Computed values

CCSD(T) with measured sublimation enthalpies and rev-vdW-DF2's formation energy of the solid gives the reaction 7/2 [AlH(CH3)2]2(g) + 1/3 [CuI]3(g) → CuAl2(s) + 4 Al(CH3)3(g) + Al(CH3)2I(g) + 7/2 H2(g) a reaction enthalpy at 298 K of 1.08 eV.

B3LYP-D4/C-PCM with no outer waters gives aqueous [Hf(C5HF6O2)(OH)3(H2O)] (distorted octahedral, singlet, ligand bound by 2 carbonyl O; ligand, in any protonation state: hexafluoroacetylacetonate) a O-H bond length of the most positive H of 0.971 Å, a zero-point energy of 328.2 kJ/mol and a coordination number of Hf of 6.

DFT-HSE06 gives Sc on Sn's site in rutile SnO2 [P42/mnm] (in its lowest form at each charge) (remark: not checked against measurements) a transition level above valence band (+1/0) of 0.32 eV, a pressure coefficient of the transition level's height above the valence band (+1/0) of -7 meV/GPa and a pressure coefficient of the transition level's depth below the conduction band (+1/0) of 62 meV/GPa.

LAK on r2SCAN geometries gives an O atom (bonded to 1 In and 3 Zn; 2.49 Å from the defect) at interstitial H (charge -1; as a hydroxyl; nearest metals Zn at 2.4 Å, Zn at 2.5 Å, Zn at 2.5 Å, Zn at 2.6 Å and In at 3.0 Å) in amorphous indium zinc oxide with an atomic In:Zn ratio of 2:1 (remark: such values missed their lab check; a learned potential made the glass; it may ionize in a larger cell; metals trap two of the electrons, and in HSE06 such forms are almost never as stable as charge +1; the sign means little, as η is near 1) a quadrupole coupling C_Q of ¹⁷O of 2.57 MHz.

DD-PBE0 on HSE06 geometries predicts that Mn on Ga's site next to Sc on Ga's site in wurtzite GaN [P63mc] (charge +1, spin 3/2, about Cs symmetry, nucleus: Mn with 4 N at 1.85 to 1.96 Å, part of the defect and with the most spin) (remark: not checked against measurements) has a quadrupole coupling eQVzz/h of ⁵⁵Mn of -80.6 MHz.

r2SCAN-D4/SMD//B3LYP-D4 predicts that the aqueous cleavage of the Si-O bond of Si(OH)3-OB(OH)3⁻ (a cluster model of borosilicate glass) by water (helped by NH3) (3 further explicit waters, etchant at 1 mol/L, associative path) (remark: this method missed its lab check) has a Gibbs energy of the reactant complex relative to the separated reactants (25 °C) of 13.2 kJ/mol, a Gibbs energy of the first transition state relative to the separated reactants (Si-O forms and H transfer, 25 °C) of 49.0 kJ/mol, a Gibbs energy of the first intermediate relative to the separated reactants (adduct, 25 °C) of 50.3 kJ/mol, a Gibbs energy of the second intermediate relative to the separated reactants (adduct, 25 °C) of 38.5 kJ/mol, a Gibbs energy of the third transition state relative to the separated reactants (Si-O breaks, 25 °C) of 45.4 kJ/mol and a Gibbs energy of the product complex relative to the separated reactants (25 °C) of 4.4 kJ/mol.

ωB97M-V/SMD//B3LYP-D4 with no outer waters predicts that the aqueous conversion of [Zn(CH2N5)(OH)(H2O)3] (distorted trigonal bipyramidal, singlet, ligand bound by 1 ring N) to [Zn(CH2N5)(OH)(H2O)2] (tetrahedral, singlet, ligand bound by 1 ring N) (balanced by liquid water; ligand, in any protonation state: 5-aminotetrazolate) (remark: not checked against measurements) has a standard Gibbs energy change at 25 °C of -3.4 kJ/mol.

RPBE//rev-vdW-DF2 gives HCHO on CH₂CHCH₂-precovered Ir(111) (2.9 CH₂CHCH₂/nm²) (1.03 nm² cell) (remark: the same calculation in rev-vdW-DF2 missed its lab check on clean surfaces; an adsorbed state may be short-lived) a change in adsorption energy from the clean surface (positive if weaker) of 0.36 eV.

HISS gives an N vacancy near the interface of SiO2 on Si3N4 (model 2) (4.9 Å into the amorphous Si3N4 from interface 2, at a site bonded to 3 Si) (remark: one site in one model; its rebonding leaves an atom further out short of a bond; the same calculation in HSE06 missed its lab check) a transition level above valence band of amorphous Si3N4 (+3/+1) of 1.72 eV.

DFT-HSE06 predicts that Cu_Zn-V_O in zinc oxide ZnO (net spin 1 μB at charge 0 and 0 μB at charge -1) (remark: one charge is never the lowest (negative U); such values missed their lab check) has a relaxation energy (charge 0, from the geometry of charge -1) of 0.91 eV, a Huang Rhys factor (charge 0, from the geometry of charge -1) of 48, an effective phonon energy (charge 0, along the 0/-1 configuration coordinate) of 16 meV, a relaxation energy (charge -1, from the geometry of charge 0) of 1.10 eV, a Huang Rhys factor (charge -1, from the geometry of charge 0) of 43 and an effective phonon energy (charge -1, along the 0/-1 configuration coordinate) of 22 meV.

G0W0@ωB97X-D3(BJ)//ωB97X-D3(BJ) predicts that gaseous FeF2 (name: iron difluoride) (remark: not checked against measurements) has a binding energy of occupied level 1 (counted from the highest, with levels of like energy grouped) of 10.7 eV, a binding energy of occupied level 2 (counted from the highest, with levels of like energy grouped) of 12.5 eV, a binding energy of occupied level 3 (counted from the highest, with levels of like energy grouped) of 12.8 eV, a binding energy of occupied level 4 (counted from the highest, with levels of like energy grouped) of 13.5 eV, a binding energy of occupied level 5 (counted from the highest, with levels of like energy grouped) of 14.1 eV and a binding energy of occupied level 6 (counted from the highest, with levels of like energy grouped) of 14.5 eV.

DD-PBE0 on HSE06 geometries gives the point defect Ta_Si in zinc-blende SiGe [F4̄3m] (an ordered alloy, charge 0, spin 1/2, about D2d symmetry, nucleus: Si with 4 Ge at 2.40 Å, 3.95 Å from the atom with the most spin, mean of 4 alike) (remark: the isotropic part lacks core polarization) an isotropic ²⁹Si hyperfine coupling a of -1.12 MHz and an axial ²⁹Si hyperfine coupling b (A∥ = a + 2b) of 0.28 MHz.

DD-PBE0 on HSE06 geometries predicts that vanadium (V, which isn't a vacancy) on La's site in hexagonal La2O3 [P-3m1] (charge +1, spin 1/2, about Cs symmetry, nucleus: O with 1 V at 1.83 Å and 3 La at 2.41 Å, 1.83 Å from the atom with the most spin) has an isotropic ¹⁷O hyperfine coupling a of 0.05 MHz, an axial ¹⁷O hyperfine coupling b (A∥ = a + 2b) of -9.09 MHz, a quadrupole coupling eQVzz/h of ¹⁷O of -2.61 MHz and a net spin on the atom (in its Voronoi cell) of 0.035 electrons.

r2SCAN+rVV10 gives the band of the Si-H stretch of SiH bonded to three Si (one mode per cell) at the reacting site before the step Cl* + H* → HCl(g) (at the two atoms of one dimer (Si-Cl and Si-H)) on otherwise clean Si0.75Ge0.25(001)-2×1 (2.4 nm² cell) (remark: not checked against measurements) an infrared intensity (per cell, field normal to the surface) of 12 km/mol.

r2SCAN with a full core hole predicts that an O atom (neighbours Zn at 1.92 Å (which has 4 O), In at 2.03 Å (5 O), In at 2.08 Å (6 O)) in amorphous indium zinc oxide with an atomic In:Zn ratio of 1:2 (defect-free, quenched sample 2, 1 eV broadening, energy scale calibrated to ZnO's measured peak) (remark: such values missed their lab check; a learned potential made the glass) has an onset of the O K-edge absorption (where the cross-section reaches 0.25 Mb) of 531.34 eV, a centroid of the O K-edge absorption (over 528 to 548 eV) of 538.48 eV, a peak energy of the O K-edge absorption (1st of 2 peaks) of 533.2 eV and a peak energy of the O K-edge absorption (2nd of 2 peaks) of 536.5 eV.

rev-vdW-DF2 predicts that gaseous Os(C5Me5)H5 (from the crystal with space group P21212, 4 formula units per primitive cell) has a dipole moment of 4.07 D, a lowest harmonic wavenumber of 9 cm-1 and a mean Os-C bond length of 2.263 Å.

HSE06 + one-dimensional multiphonon theory predicts that the point defect Sn_Zr in m-ZrO₂ (net spin 1 μB at charge -1 and 0 μB at charge -2) (remark: one charge is never the lowest (negative U); such values missed their lab check badly, and real capture can be far faster) has a direct multiphonon capture cross-section at 300 K (electron capture at charge -1) of 5.4e-16 cm², a direct multiphonon capture cross-section at 150 K (electron capture at charge -1) of 1.5e-16 cm², a direct multiphonon capture cross-section at 450 K (electron capture at charge -1) of 9.1e-16 cm², a direct multiphonon capture coefficient at 300 K (electron capture at charge -1) of 3.6e-09 cm³/s and an activation energy of the capture cross-section near 300 K (electron capture at charge -1) of 0.04 eV.

LAK on r2SCAN geometries predicts that an O atom (bonded to 3 Ga at 1.87 to 1.97 Å) in amorphous indium gallium oxide with an atomic In:Ga ratio of 1:2 (defect-free, quenched sample 8) (remark: such values missed their lab check; a learned potential made the glass) has a quadrupole coupling C_Q of ¹⁷O of 6.00 MHz.

HSE06 on r2SCAN+rVV10 geometries gives strontium- and silicon-codoped wurtzite GaN, with 8.33% and 8.33% of cation sites occupied, respectively (stress-free, one quasi-random Ga40Sr4Si4N48 cell, uniform polarization reversal through the layered hexagonal structure) a calculated band gap (at the transition state) of 2.36 eV.

DFT-HSE06 predicts that Mg on Ti's site next to interstitial H in tetragonal SrTiO3 [I4/mcm] (charge 0, spin 1/2, about C1 symmetry, nucleus: Sr with 12 O at 2.61 to 2.92 Å, 2.81 Å from the atom with the most spin) (remark: this charge is never the stable one; some of the distortion may be the host's own) has a quadrupole coupling eQVzz/h of ⁸⁷Sr of 15.4 MHz, a field-gradient asymmetry η of 0.42, a net spin on the atom (in its Voronoi cell) of -0.002 electrons, a net s spin on the atom (in its PAW sphere) of -0.002 electrons and a net d spin on the atom (in its PAW sphere) of -0.002 electrons.

DFT-r2SCAN predicts that Cl on O's site next to F on O's site in alpha-Al2O3 [R-3c] (in its lowest form at each charge) (remark: not checked against measurements) has a relaxation volume (charge -2, Fermi level at the valence band top) of 28.1 Å³, a relaxation volume (charge -2, Fermi level at the conduction band bottom) of 12.2 Å³, a slope of the formation energy with tensile biaxial strain in the (001) plane (charge -2, Fermi level at the valence band top) of -1002 meV/%, a slope of the formation energy with tensile strain under uniaxial stress along [100] (charge -2, Fermi level at the valence band top, minimum over orientations) of -469 meV/% and a slope of the formation energy with tensile strain under uniaxial stress along [100] (charge -2, Fermi level at the valence band top, maximum over orientations) of -218 meV/%.

PBEsol on HSE06 geometries predicts that P on Si's site next to Ti on Hf's site in HfSiO4 [I41/amd] (charge -2, spin 1/2, about C1 symmetry, nucleus: O with 1 P at 1.56 Å and 1 Hf at 2.07 Å, 2.75 Å from the atom with the most spin) has an isotropic ¹⁷O hyperfine coupling a of -14.3 MHz, an axial ¹⁷O hyperfine coupling b (A∥ = a + 2b) of -2.41 MHz, a quadrupole coupling eQVzz/h of ¹⁷O of -5.28 MHz and a net spin on the atom (in its Voronoi cell) of 0.020 electrons.

ωB97M-V//r2SCAN+rVV10 predicts that the etch step *Hf + *OH + HCl(g) → *Hf-Cl + H2O(g) (HCl turning OH into H2O) on amorphous HfO₂ slab with an areal density of 6.7 OH per nm² (1.19 nm² cell) (remark: not checked against measurements; a better way to the gas may need less; one patch of a glass that a learned potential made) has a desorption energy of the gaseous product of 1.19 eV.

HSE06 ΔSCF on HSE06+D3(BJ) geometries predicts that an O atom (bonded to 3 Hf at 2.02 to 2.25 Å; 1.9 Å from the defect's centre; 4.9 Å into the amorphous HfO2 from the interface) at an O vacancy (charge +2; 5.1 Å into the amorphous HfO2 from the interface) in a stack of amorphous HfO2 on monolayer MoS2 (remark: atoms' shifts narrowly missed their lab check; one small model of the interface; includes a wider rearrangement of the stack) has a core-level O 1s binding-energy shift (relative to the mean line inside the amorphous HfO2 without the defect) of 0.96 eV.

DFT-r2SCAN predicts that gallium vacancy in the vicinity of the interface between a pseudomorphic Al₀.₅Ga₀.₅N layer and GaN(0001) (1.0 Å into the GaN from interface 1, the Ga face, (0001), of GaN against Al0.5Ga0.5N, at a site bonded to 4 N) (remark: one site in one model; a broken-symmetry spin state; the same calculation in HSE06 missed its lab check) has an effective correlation energy U (charge 0) of 0.90 eV.

r2SCAN+rVV10 predicts that a zero-bias junction of FE HfO₂(001) (Pca2_1) with Ti-terminated TiN(111) on both sides (8 cation planes thick, rock-salt TiN strained to fit the film, abrupt single-domain model, polarization counted from cubic fluorite, with 1 O added for each outermost cation at its top interface, polarized toward the top interface, at the interface that the polarization points away from) (remark: not checked against measurements) has a distance from the film's outermost cations to the electrode's first plane of 2.77 Å, a buckling of the electrode's first plane of 0.17 Å, a Bader charge of the nearer half of the electrode of 6.29 e/nm², a mean Bader charge of the film's outermost O of -1.40 e and a greatest height of the film's O beyond its outermost cations of 1.67 Å.

LAK on r2SCAN geometries gives an O atom (bonded to 2 Ga and 1 Zn at 1.86 to 2.04 Å) in amorphous gallium zinc oxide with an atomic Ga:Zn ratio of 1:1 (defect-free, quenched sample 6) (remark: such values missed their lab check; a learned potential made the glass) a quadrupole coupling C_Q of ¹⁷O of 4.29 MHz.

DFT-HSE06 gives an O vacancy holding one H (charge 0; as H on metal; the missing O was bonded to 1 In and 3 Zn; nearest metals Zn at 1.9 Å, Zn at 2.2 Å, Zn at 2.2 Å, In at 2.7 Å and Zn at 3.1 Å) in amorphous In-Zn oxide (In:Zn = 1:5) (remark: not checked against measurements; a learned potential made the glass; it may ionize in a larger cell) an energy relative to the mean of the two neighbouring charge states (positive if this form is never stable) of 0.29 eV.

HSE06 on r2SCAN+rVV10 geometries predicts that rock salt GaN with Li on 4.17% of the cation sites and P on 4.17% of the cation sites (stress-free, one quasi-random Ga44Li2P2N48 cell) (remark: the same calculation in r2SCAN+rVV10 missed its lab check) has an energy relative to the wurtzite phase of 877.7 meV per formula unit.

TASK predicts that W on Si's site near the interface of SiO2 on Si(001) (model 3) (1.4 Å into the amorphous SiO2 from interface 2, at a site bonded to 4 O) (remark: one site in one model; includes a wider rearrangement of the stack; the same calculation in HSE06 missed its lab check) has an effective correlation energy U (charge 0) of 1.23 eV.

HISS gives a Si dangling bond (backed by two Si and one Ge, a centre of the Pb family) with added F near the interface of SiO₂ on Si₀.₅Ge₀.₅(001) strained to the silicon lattice (0.9 Å into the Si0.5Ge0.5 from interface 1) (remark: one site in one model; the site was built around H, so may be tight; a lower structure may be missing; not checked against measurements) a passivation reaction energy (negative if exothermic) exchanging atoms with F2 molecules (Fermi level at mid-gap of Si0.5Ge0.5) of -5.08 eV and a passivation reaction energy (negative if exothermic) from HF, releasing 1/2 H2 (Fermi level at mid-gap of Si0.5Ge0.5) of -2.04 eV.

optB88-vdW//rev-vdW-DF2 predicts that the reaction CHOH* → CH* + OH* on Sc/Si-terminated ScSi(010) (axes c < a < b) (remark: the same calculation in rev-vdW-DF2 missed its lab check) has an activation barrier from the adsorbed reactant of 0.09 eV.